{"formula": "gas-phase reaction SiMeCl3 + NH3 → SiMeCl2(NH2) + HCl", "xc": "ωB97M(2)//PBE0-D3(BJ)", "remark": "not checked against measurements; the barrier from the reactants' complex may be much higher", "one-step enthalpic barrier at 298 K, measured from the isolated reactants [kJ/mol]": 59.3}
{"formula": "gas-phase oxidative addition Ru(cod)(CO)2 + NH3 → RuH(NH2)(cod)(CO)2", "case": "cod: 1,5-cyclooctadiene", "xc": "PBE0-D3(BJ)//ωB97X-D3(BJ)", "remark": "the same calculation in ωB97M-V missed its lab check on activation energies", "ΔH‡(298 K) relative to separated reactants on the singlet surface [kJ/mol]": 80.9}